Simulation summary

tetragonal Cd4SnSiO8 (space group I-4) | MACE-MPA-0 (machine-learned potential) (remark: without LO-TO splitting) | highest phonon wavenumber at q = 0 (without LO–TO splitting) 797 cm⁻¹
Ba2LaFeO6 (space group Fm-3m) | LC-ωPBE (remark: not the ground state; without LO-TO splitting) | highest phonon wavenumber at q = 0 (without LO–TO splitting) 764 cm⁻¹
orthorhombic Lu2NiZnSi2 (space group Pmm2) | r²SCAN | ρ 8.393 g/cm3 | mean nearest-neighbour distance 2.497 Å | cell parameter a 3.715 Å | b 4.033 Å | c-axis length 7.000 Å | average nearest-neighbor distance at the 12-coordinate Lu site 2.981 Å
triclinic CdGaAlSSe3 (space group P1) | HSE | volume per atom 25.5 Å³ per atom
orthorhombic Ca2GaAl (space group Cmcm) | r²SCAN | intrinsic resistivity at 300 K 35.1 uOhm cm
TaGe (space group P-6m2) | r²SCAN | ρ 12.53 g/cm3 | mean nearest-neighbour distance 2.706 Å | cell parameter a 3.088 Å | c-axis length 4.070 Å | average nearest-neighbor distance at the 6-coordinate Ge site 2.706 Å
tetragonal TaCoGe (space group P4/nmm) | HSE | volume per atom 13.8 Å³ per atom
RuPtO4 (space group Cmmm) | GGA-PBEsol | net magnetic moment μ 0.06 μ_B/atom
orthorhombic Hf2TiV3In2C2 (space group Fmmm) | vdW-DF2 (remark: doubtful: the cell and its end members may not have kept one structure) | mixing energy relative to HfTi2InC and HfV2InC in the P4/mmm structure -4.192 meV atom⁻¹
tetragonal BaHgBiH (space group P4/nmm) | HSE | density of states within about 0.2 eV of the Fermi energy 0.144 states/eV per atom | second-order elastic constant C11 68.20 GPa | second-order elastic constant C12 22.99 GPa | second-order elastic constant C13 22.88 GPa | second-order elastic constant C33 36.79 GPa | second-order elastic constant C44 -3.70 GPa
YAgTe2 (space group P-3m1) | GGA-PBEsol | heat of formation -0.90 eV/atom
rhombohedral VCo3Si4 (space group R3) | GGA-PBEsol | heat of formation -0.56 eV/atom